Simulation summary

According to DFT (PBEsol), the (001) surface of WRh4Pt4 [I4/mmm, no. 139] (7.8 Å slab) has a γ_surf of 2.81 J/m^2.